Computed values

When ZrNbFe3Co in R3m is calculated with mBEEF (remark: not the ground state; doubtful: it includes the strain energy of another functional's geometry), the enthalpy of mixing ΔH$_{mix}$ from the F$\bar{4}$3m end members ZrNbCo$_{4}$ and ZrNbFe$_{4}$ is 6.316 meV/atom.